Simulation summary

GGA-PBEsol run on HfZrN2 in R-3m, (10-14) surface finished: work function Φ = 2.3 eV
HSEsol run on KAgNb4P2S20 in P1, No. 1 finished: formation energy = -0.8 eV atom⁻¹
r²SCAN run on PHS2 in Pna2_1, No. 33 finished: calculated band gap = 2.8 eV
r²SCAN+rVV10 run on Sc4Te4Se in I4/m, No. 87 finished: calculated density = 5.42 g/cm3, formation energy with respect to competing phases = 52 meV atom⁻¹, cohesive energy = 4.79 eV atom⁻¹, total density of states (TDOS) at EF = 0.57 per eV per atom
r²SCAN+rVV10 run on Tl3S2 in Pm, No. 6, (102) slab finished: surface formation energy = 0.4 J/m²
r²SCAN+U run on rock-salt manganous oxide in Fm-3m, No. 225 finished: calculated Eg (direct) = 2.70 eV
Boltzmann equation in r²SCAN, with Si's mass set to 47.9 run on Al4SiO8 in C2/m, temperature: 300, mass of: Si, mass: 47.9 finished: directionally averaged κL at 300 K from the r2SCAN phonon BTE with one element's mass altered = 24.91 W/(m·K), lattice thermal conductivity along the most conductive direction at 300 K (BTE, r2SCAN, atomic mass of one element changed) = 36.51 W/(m·K), minimum over directions of the lattice thermal conductivity κl at 300 K from r2SCAN Boltzmann transport with mass substitution on one element = 14.98 W/(m·K), ratio of κph along the most conductive direction to that along the least conductive at 300 K with one element assigned a different mass (Boltzmann transport, r²SCAN meta-GGA) = 2.44, isotopically pure average lattice thermal conductivity at 300 K (r2SCAN, BTE, one element's mass changed) = 24.99 W/(m·K), mean relative phonon linewidth at 300 K (BTE, r2SCAN, one element's mass changed) = 1.00 %
r²SCAN run on Y3BiS6 in P2_1/m, No. 11 finished: calculated density = 4.62 g/cm3, formation energy with respect to competing phases = 24 meV atom⁻¹, cohesive energy = 5.13 eV atom⁻¹
r²SCAN, quasi-harmonic to first order run on CuSb in P6_3/mmc, No. 194 finished: r2SCAN-calculated average linear thermal expansivity at T = 300 K = 17.02 ppm/K, average linear thermal expansion coefficient from 300 to 1000 K calculated with r2SCAN = 17.5 ppm/K, thermodynamic Gruneisen parameter γth at T = 300 K from the r2SCAN meta-GGA = 2.20, thermal pressure coefficient αK_T at 300 K calculated with r²SCAN = 4.63 MPa/K
r²SCAN, of the electrons alone, at long wavelengths run on HfO2 in Pca21 finished: birefringence = 0.052, index of refraction (n) = 2.168; vs experimental value: HfO2 (phase not stated): refractive index = 1.95 (infrared)
strained cells' levels (r²SCAN, without spin-orbit coupling) run on CdInSbTe in R3m finished: valence-band deformation potential = 2.4 eV
HSE run on Ba2LaAg5Se6 in C2/m, No. 12 finished: calculated Eg (direct) = 2.10 eV
ensemble Monte Carlo (on r²SCAN's valleys corrected by HSE06) run on wolframite-type indium orthoniobate (remark: with couplings borrowed from higher states) finished: drop in electron drift velocity from its peak to its value at twice the peak field = 9 %, peak electron drift velocity = 0.63 10⁷ cm/s, field strength at which the electron drift velocity rises to 90% of its maximum = 410 kV/cm, Monte Carlo electron mobility along the field = 32 cm2/V·s, electron ⟨E⟩ at 300 kV/cm = 0.065 eV, electron ⟨v⟩ over the first 50 nm travelled at F = 300 kV/cm = 0.50 10⁷ cm/s
r²SCAN run on Mg2GeSiN4 in Pmn21, (120) surface finished: surface formation energy = 1.7 J/m²
r²SCAN+U run on LiNi4O8 in C2/m finished: mean atomic volume = 10 Å³ per atom
r²SCAN run on YIrSi in Pnma, (201) surface finished: surface formation energy = 1.6 J/m²
r²SCAN run on Y2Se in R-3m, (10-11) surface finished: surface formation energy = 0.8 J/m²
r²SCAN run on ZrIr in Cmcm finished: degree of current spin polarization (negative when minority-spin dominated) = 0.00 %, minimum directional plasma frequency = 2.41 eV, plasma frequency maximized over polarization directions = 5.79 eV, ρλ figure of merit = 17.4 10⁻¹⁶ Ω m², minimum ρλ over the transport axes = 9.8 10⁻¹⁶ Ω m², product of bulk resistivity and mean free path along the least favourable axis = 47.0 10⁻¹⁶ Ω m²
a learned potential, quasi-harmonic to first order, on a structure that the potential relaxed and DFT didn't run on YHfZr2N4 in R3m, No. 160 finished: average linear thermal expansion coefficient at 300 K (machine-learning potential) = 6.3 ppm/K, linear thermal expansivity α averaged over 300–1000 K with a machine-learned force field = 7.3 ppm/K, thermodynamic Grüneisen parameter at 300 K computed with a machine-learned interatomic potential = 1.73, MLIP-predicted isochoric thermal pressure coefficient at 300 K = 4.57 MPa/K, linear thermal expansion coefficient along the a axis at 300 K from a machine-learning potential = 6.1 ppm/K, MLIP-predicted axial thermal expansion coefficient αb at 300 K = 6.1 ppm/K
an optimally tuned hybrid (PBE-based, with a spin-orbit correction) run on BiCuO2 in P2_1/m, No. 11 finished: calculated difference between the minimum direct gap and the fundamental gap with the optimally tuned hybrid functional = 0.47 eV
r²SCAN run on SrAlGe in P-6m2, No. 187 finished: calculated density = 4.07 g/cm3, formation energy with respect to competing phases = -2 meV atom⁻¹, cohesive energy = 3.65 eV atom⁻¹, total density of states (TDOS) at EF = 0.39 per eV per atom
r²SCAN run on NdCoGe in P4/nmm, No. 129 finished: calculated density = 7.58 g/cm3, formation energy with respect to competing phases = 26 meV atom⁻¹, total density of states (TDOS) at EF = 0.37 per eV per atom
r²SCAN+rVV10 with independent particles and HSE06's gap, at 589 nm run on ZnBeTe2 in P-4m2, No. 115 finished: optical birefringence at λ = 589 nm (provided ħω is below the direct bandgap) = 0.017, refractive index at 589 nm (for photon energies below the direct gap) = 2.88
r²SCAN run on HfZrMo4 in F-43m, No. 216 finished: formation energy = -0.2 eV atom⁻¹